formula  symmetry  functional  unit-cell parameter a [Å]  cell length b [Å]  unit-cell parameter c [Å]
MgZn3W4O16  P2  r2SCAN  6.756  5.714  6.816